DFT results

DFT (r2SCAN) gives one impact of a neutral 35 eV Ar atom on reconstructed F-terminated amorphous Al₂O₃ (normal incidence, aimed at a point 0.1 Å from the middle of the widest gap between the top atoms, trajectory passing 0.39 Å from Al 1.4 Å below the top and 1.55 Å from O 0.9 Å below the top, slab at 0 K) (remark: not checked against measurements; one trajectory, not a mean; a learned potential made the glass) a net energy change of the relaxed slab plus any departed species at rest, relative to the pristine slab and the free projectile of 4.67 eV.

r²SCAN+rVV10 on r²SCAN geometries gives one impact of a neutral 75 eV Ar atom on (2×1)-reconstructed silicon (100) surface with one chlorine atom bonded to each dimer atom (normal incidence at 0 K, aimed 0.1 Å off the highest Si, the path missing an Cl 1.9 Å above the top by 0.75 Å and a top-level Si by 0.10 Å) (remark: not checked against measurements; not converged with the k-mesh; a longer run might end differently; one trajectory, not a mean) a net energy change of the relaxed slab plus any departed species at rest, relative to the pristine slab and the free projectile of 11.12 eV.

r²SCAN+rVV10 on r²SCAN geometries gives one impact of a neutral 25 eV Ar atom on hydroxylated monoclinic HfO2(-111), with 2.3 terminal OH and 2.3 bridging OH per nm², after adding 3.1 HF per nm² (incident along the surface normal, aim point 0.1 Å from the topmost Hf, trajectory 0.69 Å from F (0.3 Å above the top) and 0.10 Å from Hf (1.6 Å below the top), T = 0 K) (remark: not checked against measurements; one trajectory, not a mean) a net energy change of the relaxed slab plus any departed species at rest, relative to the pristine slab and the free projectile of 3.62 eV.

DFT (r2SCAN) gives one impact of a neutral 35 eV Ar atom on rearranged amorphous Si₃N₄ with F and NH (normal incidence aimed 1.77 Å from H and 1.30 Å from N, the first 0.7 Å above the top and the second at the top, slab at 0 K) (remark: not checked against measurements; a longer run might end differently; one trajectory, not a mean; a learned potential made the glass) a net energy change of the relaxed slab plus any departed species at rest, relative to the pristine slab and the free projectile of 0.68 eV.

DFT (r2SCAN) predicts that one impact of a neutral 25 eV Ar atom on bare anatase TiO2(101) (θ_i = 0°, aimed at a spot 0.1 Å from the highest-lying Ti atom, trajectory line 1.58 Å from O lying at the top and 0.10 Å from Ti lying 0.9 Å below the top, T = 0 K) (remark: not checked against measurements; one trajectory, not a mean) has a net energy change of the relaxed slab plus any departed species at rest, relative to the pristine slab and the free projectile of 2.63 eV.

DFT (r2SCAN) gives one impact of a neutral 50 eV Ar atom on bare TiN(100) (incident along the normal, on a line that passes 1.08 Å from N at the top and 1.12 Å from Ti 0.2 Å below the top, slab at 0 K) (remark: not checked against measurements; one trajectory, not a mean) a net energy change of the relaxed slab plus any departed species at rest, relative to the pristine slab and the free projectile of 4.74 eV.

RPBE on r²SCAN geometries gives one impact of a neutral 5 eV O atom on amorphous SiO₂ with free OH at a surface density of 1.4 groups/nm² (perpendicular impact, aimed 0.34 Å laterally from an O atom lying 0.6 Å beneath the top and 1.46 Å from a Si atom 1.2 Å beneath the top, 0 K slab) (remark: not checked against measurements; one trajectory, not a mean; a learned potential made the glass) a net reaction energy of the O impact, relaxed slab with O and all ejecta at rest, against the untouched slab and free projectile of -2.11 eV.

PBEsol on r²SCAN geometries gives one impact of a neutral 5 eV F atom on clean Mo(110) surface (normal incidence, impact line 0.87 Å from a top Mo atom and 0.84 Å from another Mo atom 2.1 Å below the top, slab at 0 K) (remark: not checked against measurements; one trajectory, not a mean) a net reaction energy of the F impact, relaxed slab with F and all ejecta at rest, against the untouched slab and free projectile of -5.27 eV.